Calculated properties

low-density non-crystalline InGaZnO$_4$ (mass density 5.53 g/cm³), O atom (bonded to 1 In, 1 Ga and 2 Zn; to 1 Ga and 2 Zn without the defect; 3.56 Å from the defect) at an O vacancy (charge +2; the missing O was bonded to 1 In, 2 Ga and 1 Zn; nearest metals In at 2.4 Å, Ga at 2.5 Å, Zn at 2.5 Å, Ga at 2.7 Å and Ga at 3.3 Å) | r2SCAN (remark: such values missed their lab check; a learned potential made the glass) | ¹⁷O QCC (C_Q): 4.87 MHz | EFG tensor asymmetry: 0.66